DFT results

## InLuPd [P-62m], biaxial ε∥ = -2%, (0001) plane
r2SCAN results
density of states within about 0.2 eV of the Fermi level: 0.597 states/eV per atom
mean in-plane stress, positive in tension: -2.823 GPa

## NbNi6V [C2/m], +2% axial strain in the [001] direction
PBEsol results
density of states within about 0.2 eV of the Fermi level: 0.534 states/eV per atom
energy relative to the unstrained cell: 2.417 meV/atom
uniaxial stress, positive in tension: 3.481 GPa